First-principles data

LAK ΔSCF on r²SCAN geometries run on amorphous In-Ga-Zn-O (In:Ga:Zn = 3:1:1), O atom (neighbours Zn at 1.99 Å (which has 4 O), In at 2.15 Å (5 O), In at 2.15 Å (5 O), In at 2.17 Å (6 O); 2.56 Å from the defect) at an O vacancy (charge 0; the missing O was bonded to 4 In; nearest metals In at 1.8 Å, In at 2.1 Å, In at 2.4 Å, In at 2.6 Å and In at 3.8 Å) (remark: not checked against measurements; a learned potential made the glass) finished: O 1s chemical shift in binding energy, referenced to the average of all O sites in the defect-free film = 0.08 eV